We ran ωB97M-V//r2SCAN+rVV10 on SiF4 adsorbed on hydroxylated wurtzite ZnO(10-10), with 3.0 terminal OH, 3.0 bridging OH and 3.0 H2O per nm² (coverage 0.75 per nm², intact) (remark: not checked against measurements) and found that its adsorption energy (negative if bound) is -0.95 eV.
We ran rev-vdW-DF2 on Ru(EtCp)2 adsorbed on bare Mo(110) (molecular adsorbate, areal density 0.89 nm⁻²) (remark: the same calculation in r2SCAN+rVV10 missed its lab check; partly dissociated, with a bond stretched by over 18%) and found that its adsorption energy (negative if bound) is -2.75 eV.
When HCHO(ads) on TiN(111) with NH termination, one NH on every next nitrogen lattice site (molecular adsorbate, areal density 1.08 nm⁻²) is calculated with vdW-DF2 (remark: not checked against measurements; an idealized termination), the adsorption energy (negative if bound) is -0.24 eV.
We ran rev-vdW-DF2 on CHCCHO adsorbed on Co(0001) (remark: this method missed its lab check) and found that its adsorption energy E_ads (negative = bound) is -3.42 eV and its formation energy (gas-phase references: CH₄, H₂O, H₂) is 3.51 eV.
When H2O adsorbed on Si(111), with one OH on each top Si atom (coverage 0.87 per nm², intact) is calculated with RPA@PBEsol//r2SCAN+rVV10 (remark: not checked against measurements; an idealized termination), the adsorption energy (negative if bound) is -0.64 eV.
We ran r2SCAN+rVV10 on GaCl3 adsorbed on α-quartz SiO2(0001) with 9.7 geminal silanols per nm² (coverage 0.70 per nm², intact) (remark: this method missed its lab check; counts from the monomer, though the vapour can be largely dimers) and found that its adsorption energy (negative if bound) is -1.26 eV.
We ran r2SCAN+rVV10 on aniline adsorbed on fluorinated bixbyite In2O3(111), with 3.4 bridging F per nm² (molecular adsorbate, areal density 0.56 nm⁻²) (remark: not checked against measurements) and found that its adsorption energy (negative if bound) is -2.04 eV.
We ran HSE06-D3//r2SCAN+rVV10 on SiMe2Cl2 adsorbed on hydroxylated monoclinic ZrO2(-111), with 4.5 bridging OH per nm² (molecular adsorbate, areal density 0.75 nm⁻²) (remark: not checked against measurements; partly dissociated, with a bond stretched by over 18%; at best metastable, as a reacted form is lower in r2SCAN+rVV10; a bond of the surface opens) and found that its adsorption energy (negative if bound) is -1.30 eV.
When Zr(NMe2)4 adsorbed on bare anatase TiO2(101) (coverage 0.52 per nm², intact) is calculated with HSE06-D3//r2SCAN+rVV10 (remark: not checked against measurements; partly dissociated, with a bond stretched by over 18%), the adsorption energy (negative if bound) is -3.93 eV.
When EtOH adsorbed on amorphous InGaZnO4 with 6.9 OH per nm² (molecular adsorbate, areal density 0.86 nm⁻²) is calculated with RPBE-D3//r2SCAN+rVV10 (remark: not checked against measurements; one small patch, and a learned potential made the glass; the surface is metastable, as it has a lower form), the adsorption energy (negative if bound) is -0.79 eV.
When CH₄ on (2×1) Si₀.₅Ge₀.₅(100) with the dimer dangling bonds saturated by hydrogen, one H per dimer atom (molecular adsorbate, areal density 0.82 nm⁻²) is calculated with RPBE-D3//r2SCAN+rVV10 (remark: not checked against measurements; one random arrangement of the alloy), the adsorption energy (negative if bound) is -0.14 eV.
When Cl2 adsorbed on amorphous Al2O3 with 7.2 OH per nm² (coverage 0.90 per nm², intact) is calculated with r2SCAN+rVV10 (remark: not checked against measurements; one small patch, and a learned potential made the glass; the surface is metastable, as it has a lower form), the adsorption energy (negative if bound) is -0.66 eV.
We ran rev-vdW-DF2//r2SCAN+rVV10 on MeOH adsorbed on 4H-SiC(0001), with one OH on each top Si atom (molecular adsorbate, areal density 1.02 nm⁻²) (remark: not checked against measurements; an idealized termination) and found that its adsorption energy (negative if bound) is -0.48 eV.
When HfCl₄/monolayer WSe₂, freestanding (molecular adsorbate, areal density 0.66 nm⁻²) is calculated with RPBE-D3//r2SCAN+rVV10 (remark: not checked against measurements), the adsorption energy (negative if bound) is -0.54 eV.
When SiF₄ adsorbed on hydroxylated monoclinic HfO₂(-111), with 2.3 terminal OH, 2.3 bridging OH and 2.3 H₂O per nm² (molecular adsorbate, areal density 0.76 nm⁻²) is calculated with RPBE-D3//r2SCAN+rVV10 (remark: not checked against measurements; a bond of the surface opens), the adsorption energy (negative if bound) is -1.16 eV.
We ran r2SCAN+rVV10//rev-vdW-DF2 on SiH₃F adsorbed on NiSi(111) exposing both Ni and Si atoms (remark: the same calculation in rev-vdW-DF2 missed its lab check) and found that its adsorption energy E_ads (negative = bound) is -0.33 eV and its formation energy (gas-phase references: HF, SiH₄, H₂) is -1.48 eV.
When clean beta-phase Ga₂O₃(010) substrate after CHF₃ adsorption (molecular adsorbate, areal density 0.73 nm⁻²) is calculated with r2SCAN+rVV10 (remark: not checked against measurements; the surface is metastable, as it has a lower form), the adsorption energy (negative if bound) is -0.70 eV.
When Al(acac)Cl₂ adsorbed on Al/Ni-terminated NiAl(110) (acac: acetylacetonate) is calculated with rev-vdW-DF2 (remark: this method missed its lab check), the adsorption energy E_ads (negative = bound) is -1.05 eV and the energy of formation from Al(s), CH₄(g), H₂O(g), HCl(g) and H₂(g) is 0.05 eV.
We ran optB88-vdW//rev-vdW-DF2 on HfCl₄ bound to the Si-terminated (210) face of HfSi (unit cell with b < c < a) (remark: the same calculation in rev-vdW-DF2 missed its lab check) and found that its adsorption energy E_ads (negative = bound) is -2.71 eV and its formation energy referenced to solid Hf and gas-phase HCl and H₂ is -8.55 eV.
When SiHF₃ adsorbed on the (131) surface of C54-phase TiSi₂ with mixed Si/Ti termination (lattice parameters a < b < c) is calculated with RPBE//rev-vdW-DF2 (remark: the same calculation in rev-vdW-DF2 missed its lab check; some starts fell apart, so it may be short-lived), the adsorption energy E_ads (negative = bound) is -0.47 eV and the formation energy (gas-phase references: HF, SiH₄, H₂) is -3.99 eV.
We ran rev-vdW-DF2 on the Al(CH₃CH(CH₂)CH₃)2Br surface species on the Al-terminated (110) facet of γ-phase TiAl (remark: this method missed its lab check; some starts fell apart, so it may be short-lived) and found that its adsorption energy E_ads (negative = bound) is -1.54 eV and its formation energy (reference phases: Al(s), HBr(g), CH₄(g), H₂(g)) is 2.46 eV.
When Al(C₂H₅)₂F adsorbed on IrAl(110) exposing both Al and Ir atoms is calculated with RPBE//rev-vdW-DF2 (remark: the same calculation in rev-vdW-DF2 missed its lab check), the adsorption energy E_ads (negative = bound) is -0.97 eV and the formation energy (reference phases: Al(s), CH₄(g), HF(g), H₂(g)) is 0.97 eV.
When ZrCp(NMe2)3 adsorbed on amorphous Si3N4 with 4.3 NH2 and 4.3 NH per nm² (coverage 0.86 per nm², intact) is calculated with rev-vdW-DF2//r2SCAN+rVV10 (remark: not checked against measurements; partly dissociated, with a bond stretched by over 18%; one small patch, and a learned potential made the glass; the surface is metastable, as it has a lower form; a bond of the surface opens), the adsorption energy (negative if bound) is -1.39 eV.
When N₂O adsorbed on the Pt (111) facet is calculated with optB88-vdW//rev-vdW-DF2 (remark: the same calculation in rev-vdW-DF2 missed its lab check), the adsorption energy E_ads (negative = bound) is -0.22 eV and the formation energy (gas-phase references: NH₃, H₂O, H₂) is 4.08 eV.